First-principles data

According to r2SCAN meta-GGA, an H atom (of a hydroxyl; nearest O at 0.976 and 1.87 Å; its O has Ga at 1.87 Å (which has 4 O), Zn at 2.03 Å (4 O)) at interstitial H (charge -1; as a hydroxyl; nearest metals Ga at 2.3 Å, Zn at 2.4 Å, Ga at 2.6 Å, Ga at 2.7 Å and Zn at 2.8 Å) in amorphous Ga-Zn oxide (Ga:Zn = 1:2) (remark: such values missed their lab check, which had only other elements; a learned potential made the glass; it may ionize in a larger cell; metals trap two of the electrons, and in HSE06 such forms are almost never as stable as charge +1) has a C_Q (e²qQ/h) of ²H of 0.258 MHz and an EFG asymmetry parameter η of 0.12.
According to HSE06 on r2SCAN geometries, an H atom (neighbours In at 1.74 Å (which has 4 O), In at 1.96 Å (6 O); nearest O at 2.51 and 2.53 Å) at interstitial H (charge -1; as H on metal; nearest metals In at 1.7 Å, In at 2.0 Å, In at 3.1 Å, In at 3.5 Å and Ga at 3.7 Å) in amorphous In-Ga-Zn oxide (In:Ga:Zn = 10:1:1) (remark: such values missed their lab check, which had only other elements; a learned potential made the glass; usually not the lowest form at this charge) has a C_Q (e²qQ/h) of ²H of 0.087 MHz and an EFG asymmetry parameter η of 0.12.
According to HSE06 on r2SCAN geometries, an H atom (neighbours Zn at 1.67 Å (which has 3 O), Zn at 1.70 Å (4 O); nearest O at 2.46 and 2.54 Å) at an O vacancy holding one H (charge -1; as H on metal; the missing O was bonded to 4 Zn; nearest metals Zn at 1.6 Å, Zn at 1.6 Å, Zn at 1.8 Å, Zn at 2.1 Å and Zn at 3.3 Å) in In-Zn-O in the amorphous phase (In:Zn at. ratio 1:2) (remark: such values missed their lab check, which had only other elements; a learned potential made the glass; it may ionize in a larger cell; metals trap two of the electrons, and in HSE06 such forms are almost never as stable as charge +1; the sign means little, as η is near 1) has a C_Q (e²qQ/h) of ²H of -0.043 MHz and an EFG asymmetry parameter η of 0.90.
According to r2SCAN meta-GGA, an H atom (neighbours Ga at 1.55 Å (which has 3 O); nearest O at 2.73 and 2.88 Å; H at 2.28 Å) at an O vacancy holding two H (charge 0; as two H on metals; the missing O was bonded to 3 Ga; nearest metals Ga at 2.1 Å, Ga at 2.3 Å, Ga at 2.9 Å, Zn at 3.0 Å and Ga at 3.2 Å) in amorphous In-Ga-Zn-O (In:Ga:Zn = 1:4:1) (remark: such values missed their lab check, which had only other elements; a learned potential made the glass; includes a lasting rearrangement of the glass) has a C_Q (e²qQ/h) of ²H of 0.075 MHz and an EFG asymmetry parameter η of 0.02.
At the r2SCAN meta-GGA level, an H atom (neighbours Zn at 1.62 Å (which has 3 O), In at 1.91 Å (4 O); nearest O at 2.45 and 2.58 Å) at an O vacancy with one H 4.0 Å away (charge -1; as H on metal; the missing O was bonded to 1 In, 1 Ga and 1 Zn; the metals nearest to the vacant site are Ga at 1.4 Å, In at 1.7 Å, Zn at 2.2 Å, Zn at 3.3 Å and In at 3.5 Å) in InGaZnO₄ (amorphous) (remark: such values missed their lab check, which had only other elements; a learned potential made the glass; metals trap two of the electrons, and in HSE06 such forms are almost never as stable as charge +1) shows a C_Q (e²qQ/h) of ²H of 0.093 MHz and an EFG asymmetry parameter η of 0.02.
At the r2SCAN meta-GGA level, an H atom (neighbours Zn at 1.66 Å (which has 3 O), Zn at 1.67 Å (3 O); nearest O at 2.73 and 2.73 Å) at an O vacancy holding two H (charge 0; as two H on metals; the missing O was bonded to 4 Zn; nearest metals Zn at 1.9 Å, Zn at 1.9 Å, Zn at 2.3 Å, Zn at 2.4 Å and Zn at 3.1 Å) in In-Zn-O in the amorphous phase (In:Zn at. ratio 1:5) (remark: such values missed their lab check, which had only other elements; a learned potential made the glass) shows a C_Q (e²qQ/h) of ²H of 0.049 MHz and an EFG asymmetry parameter η of 0.87.
According to LAK on r2SCAN geometries, an H atom (neighbours Ga at 1.61 Å (which has 3 O), Zn at 1.87 Å (3 O); nearest O at 2.77 and 2.78 Å) at an O vacancy holding two H (charge 0; as two H on metals; the missing O was bonded to 1 Ga and 2 Zn; nearest metals Ga at 1.9 Å, Zn at 1.9 Å, Zn at 2.1 Å, Zn at 3.1 Å and Ga at 3.3 Å) in amorphous In-Ga-Zn-O (In:Ga:Zn = 1:1:2) (remark: such values missed their lab check, which had only other elements; a learned potential made the glass) has a C_Q (e²qQ/h) of ²H of 0.078 MHz and an EFG asymmetry parameter η of 0.14.
At the r2SCAN meta-GGA level, an H atom (neighbours Zn at 1.66 Å (which has 3 O), Zn at 1.78 Å (4 O), Zn at 1.86 Å (4 O); nearest O at 2.61 and 2.64 Å) at interstitial H (charge -1; as H on metal; nearest metals Zn at 1.7 Å, Zn at 1.8 Å, Zn at 1.9 Å, Ga at 3.5 Å and In at 3.5 Å) in amorphous In-Ga-Zn-O (In:Ga:Zn = 2:1:3) (remark: such values missed their lab check, which had only other elements; a learned potential made the glass; usually not the lowest form at this charge; includes a lasting rearrangement of the glass) shows a C_Q (e²qQ/h) of ²H of -0.047 MHz and an EFG asymmetry parameter η of 0.84.